Simulation summary

r2SCAN meta-GGA run on W2Nb [Cmcm], -2.4% biaxial strain in the (100) plane finished: lattice constant a = 3.265 Å, lattice constant b = 13.32 Å, lattice constant c = 4.425 Å, density = 15.90 g/cm³, mean distance to the nearest neighbour = 2.719 Å, shortest distance from Nb to its first shell of neighbours = 2.750 Å
DFT (PBEsol) run on Ga2PdAgTi2 [P-6m2] finished: bulk modulus = 142 GPa